HSE06 + SOC predicts that the junction between Cd0.25Zn0.75O and Mg0.375Zn0.625O, strained to ZnO (0001) (remark: this method failed a lab check: barrier for holes) has a VBO (Cd0.25Zn0.75O relative to Mg0.375Zn0.625O) of 0.398 eV.
a dielectric-dependent hybrid + SOC predicts that the junction between AgNbO3 and SrHf0.25Sn0.75O3, strained to GdScO3 (001) has a VBO (AgNbO3 relative to SrHf0.25Sn0.75O3) of 1.45 eV, a calculated band gap of AgNbO3 of 2.27 eV and a calculated band gap of SrHf0.25Sn0.75O3 of 5.60 eV.
HSE06 + SOC predicts that the junction between GaN and Al0.6875Ga0.3125N, strained to GaN (0001) (remark: this method failed a lab check: barrier for holes) has a VBO (GaN relative to Al0.6875Ga0.3125N) of 0.412 eV.
HSE06 + SOC predicts that the junction between GaAs and MgS, strained to GaAs (110) has a VBO (GaAs relative to MgS) of 2.69 eV, a calculated band gap of GaAs of 1.30 eV and a calculated band gap of MgS of 4.53 eV.
a dielectric-dependent hybrid + SOC gives the junction between LaAlO3 and BiAlO3, strained to LSAT (001) a VBO (LaAlO3 relative to BiAlO3) of -0.526 eV, a calculated band gap of LaAlO3 of 5.45 eV and a calculated band gap of BiAlO3 of 2.88 eV.
a dielectric-dependent hybrid + SOC predicts that β-Al0.25In0.5Ga1.25O3/β-Al0.75In0.25GaO3 on β-Al0.75In0.5Ga0.75O3(−201) (remark: this method failed a lab check: barrier for holes) has a VBO (β-Al0.25In0.5Ga1.25O3 relative to β-Al0.75In0.25GaO3) of 0.253 eV.
a dielectric-dependent hybrid + SOC gives β-Al0.25In0.25Ga1.5O3/β-AlIn0.25Ga0.75O3 on β-Ga2O3(001) (remark: this method failed a lab check: barrier for holes) a VBO (β-Al0.25In0.25Ga1.5O3 relative to β-AlIn0.25Ga0.75O3) of 0.134 eV.
a dielectric-dependent hybrid + SOC gives the junction between CaSnO3 and NaSbO3, strained to NdGaO3 (001) a VBO (CaSnO3 relative to NaSbO3) of 0.211 eV, a calculated band gap of CaSnO3 of 5.32 eV and a calculated band gap of NaSbO3 of 3.60 eV.
HSE06 + SOC gives the junction between Al0.1875Ga0.8125N and Al0.75Ga0.25N, strained to Al0.1875Ga0.8125N (0001) (remark: this method failed a lab check: barrier for holes) a VBO (Al0.1875Ga0.8125N relative to Al0.75Ga0.25N) of 0.339 eV.
a dielectric-dependent hybrid + SOC predicts that the junction between BiScO3 and CaHf0.5Sn0.5O3, strained to YLuO3 (001) has a VBO (BiScO3 relative to CaHf0.5Sn0.5O3) of 1.45 eV, a calculated band gap of BiScO3 of 3.45 eV and a calculated band gap of CaHf0.5Sn0.5O3 of 6.49 eV.
a dielectric-dependent hybrid + SOC gives the junction between KNbO3 and AgNbO3, strained to BaHf0.25Ti0.75O3 (001) a VBO (KNbO3 relative to AgNbO3) of -0.611 eV, a calculated band gap of KNbO3 of 2.82 eV and a calculated band gap of AgNbO3 of 2.21 eV.
a dielectric-dependent hybrid + SOC predicts that the junction between KTaO3 and YSc0.5In0.5O3, strained to SrTiO3 (001) has a VBO (KTaO3 relative to YSc0.5In0.5O3) of -0.130 eV, a calculated band gap of KTaO3 of 3.85 eV and a calculated band gap of YSc0.5In0.5O3 of 6.55 eV.
HSE06 + SOC predicts that Cd0.25Mg0.75S0.8125Se0.1875/AlAs0.375P0.625 on GaAs0.8125P0.1875(110) has a VBO (Cd0.25Mg0.75S0.8125Se0.1875 relative to AlAs0.375P0.625) of -1.37 eV, a calculated band gap of Cd0.25Mg0.75S0.8125Se0.1875 of 3.44 eV and a calculated band gap of AlAs0.375P0.625 of 2.03 eV.
a dielectric-dependent hybrid + SOC predicts that the junction between NaSbO3 and PbTiO3, strained to NdGaO3 (001) has a VBO (NaSbO3 relative to PbTiO3) of -2.19 eV, a calculated band gap of NaSbO3 of 3.60 eV and a calculated band gap of PbTiO3 of 2.31 eV.
HSE06 + SOC gives the junction between AlN and GaN, strained to AlN (0001) (remark: this method failed a lab check: barrier for holes) a VBO (AlN relative to GaN) of -0.896 eV. In experiments on the interface of GaN with AlN, the valence band offset is 0.57 eV (GaN's edge is the higher, film, AlN/GaN order, SiC or Al2O3 substrate, XPS).
a dielectric-dependent hybrid + SOC predicts that the junction between β-Al0.5Ga1.5O3 and β-Al1.5In0.25Ga0.25O3, strained to β-AlGaO3 (001) (remark: this method failed a lab check: barrier for holes) has a VBO (β-Al0.5Ga1.5O3 relative to β-Al1.5In0.25Ga0.25O3) of 0.254 eV.
a dielectric-dependent hybrid + SOC predicts that the junction between Sr0.5Pb0.5Ti0.25Ge0.75O3 and SrHf0.25Ti0.75O3, strained to SrHf0.25Ti0.75O3 (001) has a VBO (Sr0.5Pb0.5Ti0.25Ge0.75O3 relative to SrHf0.25Ti0.75O3) of 0.620 eV, a calculated band gap of Sr0.5Pb0.5Ti0.25Ge0.75O3 of 3.15 eV and a calculated band gap of SrHf0.25Ti0.75O3 of 3.69 eV.
HSE06 + SOC predicts that Al0.3125Ga0.6875As/ZnS0.3125Se0.6875 on GaAs(110) has a VBO (Al0.3125Ga0.6875As relative to ZnS0.3125Se0.6875) of 0.939 eV, a calculated band gap of Al0.3125Ga0.6875As of 1.72 eV and a calculated band gap of ZnS0.3125Se0.6875 of 2.38 eV.
HSE06 + SOC gives the junction between ZnSe and In0.0625Al0.9375P, strained to GaAs0.34P0.66 (110) a VBO (ZnSe relative to In0.0625Al0.9375P) of 0.133 eV, a calculated band gap of ZnSe of 2.33 eV and a calculated band gap of In0.0625Al0.9375P of 2.23 eV.
a dielectric-dependent hybrid + SOC gives YInO3/PbHfO3 on BaTiO3(001) a VBO (YInO3 relative to PbHfO3) of -0.503 eV, a calculated band gap of YInO3 of 4.82 eV and a calculated band gap of PbHfO3 of 3.05 eV.
HSE06 + SOC predicts that the junction between In0.3125Ga0.6875As0.3125Sb0.6875 and AlAs0.125Sb0.875, strained to GaSb (001) has a VBO (In0.3125Ga0.6875As0.3125Sb0.6875 relative to AlAs0.125Sb0.875) of 0.397 eV and a calculated band gap of AlAs0.125Sb0.875 of 1.51 eV.
HSE06 + SOC gives the junction between In0.125Ga0.875N and AlN, strained to Al0.625Ga0.375N (0001) (remark: this method failed a lab check: barrier for holes) a VBO (In0.125Ga0.875N relative to AlN) of 0.884 eV.
a dielectric-dependent hybrid + SOC gives the junction between β-Al0.25In0.5Ga1.25O3 and β-AlIn0.25Ga0.75O3, strained to β-Ga2O3 (010) (remark: this method failed a lab check: barrier for holes) a VBO (β-Al0.25In0.5Ga1.25O3 relative to β-AlIn0.25Ga0.75O3) of 0.189 eV.
a dielectric-dependent hybrid + SOC predicts that NaSbO3/PbTi0.25Ge0.75O3 on SrTiO3(001) has a VBO (NaSbO3 relative to PbTi0.25Ge0.75O3) of -1.76 eV, a calculated band gap of NaSbO3 of 3.31 eV and a calculated band gap of PbTi0.25Ge0.75O3 of 2.62 eV.
HSE06 + SOC predicts that the junction between In0.125Ga0.875N and Al0.6875Ga0.3125N, strained to GaN (10−10) (remark: this method failed a lab check: barrier for holes) has a VBO (In0.125Ga0.875N relative to Al0.6875Ga0.3125N) of 0.509 eV.
HSE06 + SOC gives the junction between In0.1875Al0.0625Ga0.75N and AlN, strained to Al0.3125Ga0.6875N (0001) (remark: this method failed a lab check: barrier for holes) a VBO (In0.1875Al0.0625Ga0.75N relative to AlN) of 0.770 eV.
a dielectric-dependent hybrid + SOC predicts that the junction between β-Al0.25Ga1.75O3 and β-Al1.25In0.25Ga0.5O3, strained to β-Al0.5Ga1.5O3 (001) (remark: this method failed a lab check: barrier for holes) has a VBO (β-Al0.25Ga1.75O3 relative to β-Al1.25In0.25Ga0.5O3) of 0.180 eV.
a dielectric-dependent hybrid + SOC predicts that the junction between β-Al0.25In0.25Ga1.5O3 and β-Al0.25Ga1.75O3, strained to β-Al0.5Ga1.5O3 (−201) (remark: this method failed a lab check: barrier for holes) has a VBO (β-Al0.25In0.25Ga1.5O3 relative to β-Al0.25Ga1.75O3) of 0.117 eV.
HSE06 + SOC predicts that the junction between In0.3125Ga0.6875As and In0.625Al0.375P, strained to In0.25Ga0.75As (001) has a VBO (In0.3125Ga0.6875As relative to In0.625Al0.375P) of 0.664 eV and a calculated band gap of In0.3125Ga0.6875As of 0.809 eV.
a dielectric-dependent hybrid + SOC gives the junction between β-Al0.25Ga1.75O3 and β-Al1.25In0.25Ga0.5O3, strained to β-Ga2O3 (010) (remark: this method failed a lab check: barrier for holes) a VBO (β-Al0.25Ga1.75O3 relative to β-Al1.25In0.25Ga0.5O3) of 0.177 eV.
a dielectric-dependent hybrid + SOC predicts that the junction between AgNbO3 and NaSbO3, strained to La0.5Y0.5GaO3 (001) has a VBO (AgNbO3 relative to NaSbO3) of 1.92 eV, a calculated band gap of AgNbO3 of 2.01 eV and a calculated band gap of NaSbO3 of 3.75 eV.
HSE06 + SOC predicts that Al0.125Ga0.875N/In0.375Ga0.625N on In0.125Ga0.875N(10−10) (remark: this method failed a lab check: barrier for holes) has a VBO (Al0.125Ga0.875N relative to In0.375Ga0.625N) of -0.307 eV.